DFT results

GaIn3P4 in #166 (at 3 GPa) was studied in AM05 (remark: doubtful), where its average DOS within approximately ±0.2 eV of the Fermi level equals 0.472 states/eV per atom.
Sn4Pb in P-3m1 was studied in r2SCAN-L, where its average DOS within approximately ±0.2 eV of the Fermi level equals 0.541 states/eV per atom.
Within LDA, BiHfMg2O6 in #146 (+2.4% biaxial strain in the (0001) plane) is found to have an average DOS within approximately ±0.2 eV of the Fermi level of 0.483 states/eV per atom.
ZrWGe in P4/nmm was studied in r2SCAN, where its average DOS within approximately ±0.2 eV of the Fermi level equals 0.620 states/eV per atom.
Ag2PdY3 in #123 was studied in AM05, where its average DOS within approximately ±0.2 eV of the Fermi level equals 0.792 states/eV per atom.
Within r2SCAN, Co3Fe2Pd2 in #160 is found to have an average DOS within approximately ±0.2 eV of the Fermi level of 0.827 states/eV per atom, a spin polarization near the Fermi level of -66.02 % and a highest spin moment of any atom of 3.128 Bohr magnetons.
Within r2SCAN+D3(BJ), MoTiNbS6 in #156 (-1% biaxial strain in the (0001) plane) (remark: doubtful: the average over energy may be far from the value at the Fermi level itself, and can even change the other way) is found to have an average DOS within approximately ±0.2 eV of the Fermi level of 0.410 states/eV per atom.
Ag3BiO4 in P-43m was studied in optPBE-vdW, where its average DOS within approximately ±0.2 eV of the Fermi level equals 0.633 states/eV per atom.
Ti2Cu7 in Fmmm (on the lattice of Ti2Co7) was studied in LDA, where its average DOS within approximately ±0.2 eV of the Fermi level equals 0.621 states/eV per atom.
In2Rh4HfSi in #123 was studied in r2SCAN-L, where its average DOS within approximately ±0.2 eV of the Fermi level equals 0.483 states/eV per atom.
Sn2Cu3Pd4 in #12 was studied in r2SCAN+D3(BJ)-ATM, where its average DOS within approximately ±0.2 eV of the Fermi level equals 0.266 states/eV per atom.
Within PBEsol, TiGe3 in #63 is found to have an average DOS within approximately ±0.2 eV of the Fermi level of 0.377 states/eV per atom.
Fe3B2 in P4/mbm (at 6 GPa) was studied in r2SCAN, where its average DOS within approximately ±0.2 eV of the Fermi level equals 0.416 states/eV per atom, its spin polarization near the Fermi level equals -22.66 % and its highest spin moment of any atom equals 2.537 Bohr magnetons.
V7Sn in I4/mmm was studied in HSE06, where its average DOS within approximately ±0.2 eV of the Fermi level equals 0.818 states/eV per atom, its Hill-averaged shear modulus G_H equals 42.07 GPa, its VRH Young's modulus equals 117.8 GPa, its elastic modulus C11 equals 294.3 GPa, its elastic modulus C12 equals 144.1 GPa and its elastic modulus C13 equals 146.7 GPa.
dipalladium silicide (Pd2Si) in #194 (at 10 GPa) was studied in r2SCAN, where its average DOS within approximately ±0.2 eV of the Fermi level equals 0.394 states/eV per atom.
Within HSE06+D3(BJ), SbP5 in #8 (-1.5% biaxial strain in the (001) plane) is found to have an average DOS within approximately ±0.2 eV of the Fermi level of 0.027 states/eV per atom.
CuLi7 in #65 was studied in PBEsol (remark: doubtful), where its average DOS within approximately ±0.2 eV of the Fermi level equals 0.386 states/eV per atom.
Ag3NiBa2Si2 in #156 (at 6 GPa) was studied in PBEsol, where its average DOS within approximately ±0.2 eV of the Fermi level equals 0.427 states/eV per atom.
Ni5Co in #123 (+1.5% biaxial strain in the (001) plane, other dimensions held) was studied in PBEsol, where its average DOS within approximately ±0.2 eV of the Fermi level equals 1.427 states/eV per atom, its spin polarization near the Fermi level equals -76.43 %, its highest spin moment of any atom equals 1.739 Bohr magnetons, its strain energy E_s equals 7.398 meV/atom and its average in-plane normal stress (+ tensile, − compressive) equals 7.116 GPa.
Within PBEsol, cubic double perovskite OsCdBa2O6 is found to have an average DOS within approximately ±0.2 eV of the Fermi level of 0.497 states/eV per atom, a spin polarization near the Fermi level of 94.05 %, a Hill-averaged shear modulus G_H of 53.12 GPa, a VRH Young's modulus of 140.8 GPa, an elastic modulus C11 of 219.1 GPa and an elastic modulus C12 of 91.28 GPa.
PdIrLa in #74 (+4.5% biaxial strain in the (001) plane, other dimensions held) was studied in r2SCAN+SOC, where its average DOS within approximately ±0.2 eV of the Fermi level equals 0.679 states/eV per atom.
Within PBEsol, Ir3B2 in #74 (-1.5% uniaxial strain along [001]) is found to have an average DOS within approximately ±0.2 eV of the Fermi level of 0.364 states/eV per atom, a strain energy E_s of 3.910 meV/atom and a uniaxial stress σ (positive in tension) of -6.958 GPa.
Within HSE06, scandium monotelluride (ScTe) in #194 (-1% biaxial strain in the (0001) plane) is found to have an average DOS within approximately ±0.2 eV of the Fermi level of 0.436 states/eV per atom, a strain energy E_s of 1.287 meV/atom and an average in-plane normal stress (+ tensile, − compressive) of -0.825 GPa.
Within r2SCAN, CuPdCa in #74 is found to have an average DOS within approximately ±0.2 eV of the Fermi level of 0.281 states/eV per atom.